Within r²SCAN, CsSbTe2 (space group R3m) is found to have a me* of 0.16 m_e.
Within OFR2, Cu1 La1 O2 (space group P6_3/mmc, hexagonal) is found to have a me* of 0.85 m_e.
Within WC, Ag2 Cl6 In1 Na1 (space group R3, rhombohedral) is found to have a me* of 0.41 m_e.
Within BEEF-vdW, ordered Mg0.25Hg0.25Zn0.5Te (space group Cm, monoclinic) is found to have a me* of 0.06 m_e.
Within HSE, Na2HgSiSeTe3 (space group Cm) is found to have a me* of 0.16 m_e.
Within DFT-LDA, Au2 Ge1 Hg1 S2 Se2 (space group C2, monoclinic) is found to have a me* of 0.26 m_e.
Ag1 I4 Li3 (space group I-42m, tetragonal) was studied in LMBJ, where its me* equals 0.44 m_e.
Within r²SCAN, In1 S2 Sc1 (space group R-3m, rhombohedral) is found to have a me* of 0.87 m_e.
Al1 In5 P6 (space group Pmm2, orthorhombic) was studied in GGA-PBEsol, where its me* equals 0.08 m_e.
ordered Cd0.75Zn0.25Se0.5Te0.5 (space group P3m1, trigonal) was studied in GGA-PBEsol (remark: doubtful: the gap is so narrow that the bands may be inverted), where its me* equals 0.05 m_e.
ordered Hf0.8Zr0.2S1.2Se0.8 (space group P3m1, trigonal) was studied in HSE06+D3(BJ), where its me* equals 0.62 m_e.
Br1 Rb1 Se3 (space group R3m, rhombohedral) was studied in LAK (remark: doubtful), where its me* equals 1.93 m_e.
ordered MgS0.25Se0.25Te0.5 (space group R3m, rhombohedral) was studied in rMS-RPBEl, where its me* equals 0.25 m_e.
Within r²SCAN, LaSeF (space group R-3m) is found to have a me* of 0.89 m_e.
Within GGA-PBEsol, Ca1 O6 S1 Zn2 (space group R-3, rhombohedral) is found to have a me* of 0.39 m_e.
Within AM05, Ag1 Cl7 Cs2 (space group I4/mmm, tetragonal) is found to have a me* of 0.52 m_e.
Bi2 S2 Se1 (space group Immm, orthorhombic) was studied in PBEsol+D3(BJ), where its me* equals 0.16 m_e.
Within r²SCAN, ordered In0.5Al0.25Ga0.25Se (space group C2, monoclinic) is found to have a me* of 0.30 m_e.
Within GGA-PBEsol, Br1 O6 Pt1 Rb1 (space group P312, trigonal) is found to have a me* of 2.13 m_e.
Ga1 In1 Se4 Zn1 (space group I-4, tetragonal) was studied in N12, where its me* equals 0.13 m_e.
Within WC, Sr2ZrTiN4 (space group P4mm) (remark: doubtful) is found to have a me* of 0.29 m_e.
Ca2 H6 Mg1 (space group P-3m1, trigonal) was studied in r²SCAN, where its me* equals 0.49 m_e.
Ag1 Al1 S1 Sn1 Te3 (space group P1, triclinic) was studied in DFT-LDA (remark: doubtful), where its me* equals 0.15 m_e.
Si3GeS6Se2 (space group P1) was studied in HSE06+D3(BJ), where its me* equals 0.80 m_e.